Computed values

the reaction COH* → OH* + C* on Si-terminated Mo5Si3(110) by harmonic transition-state theory on rev-vdW-DF2 (remark: this method missed its lab check on barriers) → log10 of the rate constant of the forward reaction in s⁻¹ at 200 °C 0.2, log10 of the rate constant of the forward reaction in s⁻¹ at 300 °C 2.3, log10 of the rate constant of the forward reaction in s⁻¹ at 400 °C 3.9, log10 of the site-normalized backward rate constant in s⁻¹ at unit coverages, 300 °C 0.3
CH3CH2C* dissociation to CH3CHC* + H* on the Al3Sc(111) surface exposing both Al and Sc by harmonic transition-state theory on rev-vdW-DF2 (remark: this method missed its lab check on barriers) → log10 of the rate constant of the forward reaction in s⁻¹ at 200 °C 9.4, log10 of the rate constant of the forward reaction in s⁻¹ at 300 °C 10.1, log10 of the rate constant of the forward reaction in s⁻¹ at 400 °C 10.6, log10 of the site-normalized backward rate constant in s⁻¹ at unit coverages, 300 °C 6.0
the reaction CHOH* → COH* + H* on W(110) by harmonic transition-state theory on RPBE//rev-vdW-DF2 → log10 of the rate constant of the forward reaction in s⁻¹ at 200 °C 13.0, log10 of the rate constant of the forward reaction in s⁻¹ at 300 °C 13.0, log10 of the rate constant of the forward reaction in s⁻¹ at 400 °C 13.0, log10 of the site-normalized backward rate constant in s⁻¹ at unit coverages, 300 °C 3.3
loss of one CH3CH(CH2)CH3 ligand from Ta(CH3CH(CH2)CH3)(CH3)3Cl* to form Ta(CH3)3Cl* and CH3CH(CH2)CH3* on aluminum-terminated Al3Ta(110) by harmonic transition-state theory on r2SCAN+rVV10//rev-vdW-DF2 (remark: the same calculation in rev-vdW-DF2 missed its lab check on barriers) → log10 of the rate constant of the forward reaction in s⁻¹ at 200 °C 7.4, log10 of the rate constant of the forward reaction in s⁻¹ at 300 °C 8.2, log10 of the rate constant of the forward reaction in s⁻¹ at 400 °C 8.9, log10 of the site-normalized backward rate constant in s⁻¹ at unit coverages, 300 °C -3.4
fragmentation of adsorbed SiF3N(CH3)2 into N(CH3)2 and SiF3 adspecies on Si-terminated TaSi2(10-12) by harmonic transition-state theory on rev-vdW-DF2 (remark: this method missed its lab check on barriers) → log10 of the rate constant of the forward reaction in s⁻¹ at 200 °C 7.8, log10 of the rate constant of the forward reaction in s⁻¹ at 300 °C 8.5, log10 of the rate constant of the forward reaction in s⁻¹ at 400 °C 8.9, log10 of the site-normalized backward rate constant in s⁻¹ at unit coverages, 300 °C 2.9, log10 of the reaction probability per incident gas molecule at 300 °C -4.3
decomposition of adsorbed CHCCHCHCO to adsorbed CCHCHCO and adsorbed CH on the Mo(110) surface by harmonic transition-state theory on rev-vdW-DF2 (remark: this method missed its lab check on barriers) → log10 of the rate constant of the forward reaction in s⁻¹ at 200 °C 5.0, log10 of the rate constant of the forward reaction in s⁻¹ at 300 °C 6.4, log10 of the rate constant of the forward reaction in s⁻¹ at 400 °C 7.5, log10 of the site-normalized backward rate constant in s⁻¹ at unit coverages, 300 °C 4.3
the reaction CHCHCO* → CCHCO* + H* on Co(0001) by harmonic transition-state theory on rev-vdW-DF2 (remark: this method missed its lab check on barriers) → log10 of the rate constant of the forward reaction in s⁻¹ at 200 °C 8.6, log10 of the rate constant of the forward reaction in s⁻¹ at 300 °C 9.4, log10 of the rate constant of the forward reaction in s⁻¹ at 400 °C 10.0, log10 of the site-normalized backward rate constant in s⁻¹ at unit coverages, 300 °C 9.0
reaction Ir(CH2CHCH2)2* + H* → Ir(CH2CHCH2)* + CH3CHCH2* on the Al/Ir-terminated IrAl(110) surface by harmonic transition-state theory on rev-vdW-DF2 (remark: this method missed its lab check on barriers; a bond is so stretched that an adsorbate may be little more than its pieces; the path may not begin at the reactant's pose) → log₁₀(k1/s⁻¹), forward step, per site with θ = 1 for each adsorbed reactant, T = 200 °C 3.3, log₁₀(k1/s⁻¹), forward step, per site with θ = 1 for each adsorbed reactant, T = 300 °C 5.0, log₁₀(k1/s⁻¹), forward step, per site with θ = 1 for each adsorbed reactant, T = 400 °C 6.1
surface reaction BHCl_ads → BH_ads + Cl_ads on single-crystal Cu(111) by harmonic transition-state theory on RPBE//rev-vdW-DF2 → log10 of the rate constant of the forward reaction in s⁻¹ at 200 °C 6.0, log10 of the rate constant of the forward reaction in s⁻¹ at 300 °C 7.2, log10 of the rate constant of the forward reaction in s⁻¹ at 400 °C 8.0, log10 of the site-normalized backward rate constant in s⁻¹ at unit coverages, 300 °C 9.1
elementary step CH3C(CH2)CH2* + * → CH3C(CH)CH2* + H* on Mo3Si(110) with Si termination by harmonic transition-state theory on r2SCAN+rVV10//rev-vdW-DF2 (remark: the same calculation in rev-vdW-DF2 missed its lab check on barriers) → log10 of the rate constant of the forward reaction in s⁻¹ at 200 °C 4.0, log10 of the rate constant of the forward reaction in s⁻¹ at 300 °C 5.4, log10 of the rate constant of the forward reaction in s⁻¹ at 400 °C 6.4, log10 of the site-normalized backward rate constant in s⁻¹ at unit coverages, 300 °C 6.6
breakdown of Ti(HCl)(NH2)Cl3 already adsorbed on N/Ti-terminated TiN(100) into Ti(NH2)Cl3* and HCl* by harmonic transition-state theory on optB88-vdW//rev-vdW-DF2 (remark: the same calculation in rev-vdW-DF2 missed its lab check on barriers; freeing the products takes more than this barrier; only an estimate, as no saddle converged; a reactant or product has no intact minimum) → log10 of the rate constant of the forward reaction in s⁻¹ at 200 °C 11.2, log10 of the rate constant of the forward reaction in s⁻¹ at 300 °C 11.3, log10 of the rate constant of the forward reaction in s⁻¹ at 400 °C 11.4
the reaction CCCC* → CCC* + C* on Si-terminated tetragonal MoSi2(112) by harmonic transition-state theory on rev-vdW-DF2 (remark: this method missed its lab check on barriers) → log10 of the rate constant of the forward reaction in s⁻¹ at 200 °C -4.9, log10 of the rate constant of the forward reaction in s⁻¹ at 300 °C -1.6, log10 of the rate constant of the forward reaction in s⁻¹ at 400 °C 0.7
reaction Ru(dmbd)* + O* → Ru* + CH3C(CH2)C(CH3)CH2O* on Ru(10-15), dmbd: 2,3-dimethylbutadiene by harmonic transition-state theory on RPBE//rev-vdW-DF2 (remark: the saddle is only one stage's, and another may be higher; DFT didn't follow the whole path) → log₁₀(k1/s⁻¹), forward step, per site with θ = 1 for each adsorbed reactant, T = 200 °C -12.3, log₁₀(k1/s⁻¹), forward step, per site with θ = 1 for each adsorbed reactant, T = 300 °C -7.8, log₁₀(k1/s⁻¹), forward step, per site with θ = 1 for each adsorbed reactant, T = 400 °C -4.7, log10 of the site-normalized backward rate constant in s⁻¹ at unit coverages, 300 °C 0.9
elementary step SiFN(CH3)2* + * → SiN(CH3)2* + F* on NiSi2(111) with Si termination by harmonic transition-state theory on optB88-vdW//rev-vdW-DF2 (remark: the same calculation in rev-vdW-DF2 missed its lab check on barriers) → log10 of the rate constant of the forward reaction in s⁻¹ at 200 °C 4.5, log10 of the rate constant of the forward reaction in s⁻¹ at 300 °C 6.2, log10 of the rate constant of the forward reaction in s⁻¹ at 400 °C 7.5, log10 of the site-normalized backward rate constant in s⁻¹ at unit coverages, 300 °C 4.4
elementary step SiFI3* + * → SiI3* + F* on CoSi2(111) with Si termination by harmonic transition-state theory on rev-vdW-DF2 (remark: this method missed its lab check on barriers; a lower path, on which other bonds change too, may exist; only an estimate, as no saddle converged; further bonds break past the saddle) → log10 of the rate constant of the forward reaction in s⁻¹ at 200 °C -0.3, log10 of the rate constant of the forward reaction in s⁻¹ at 300 °C 2.0, log10 of the rate constant of the forward reaction in s⁻¹ at 400 °C 3.6, log10 of the site-normalized backward rate constant in s⁻¹ at unit coverages, 300 °C -5.2, log10 of the reaction probability per incident gas molecule at 300 °C -10.0
AlClF* dissociation to AlF* + Cl* on the RhAl(110) surface exposing both Al and Rh by harmonic transition-state theory on rev-vdW-DF2 (remark: this method missed its lab check on barriers) → log10 of the rate constant of the forward reaction in s⁻¹ at 200 °C 10.3, log10 of the rate constant of the forward reaction in s⁻¹ at 300 °C 10.7, log10 of the rate constant of the forward reaction in s⁻¹ at 400 °C 11.1, log10 of the site-normalized backward rate constant in s⁻¹ at unit coverages, 300 °C 10.8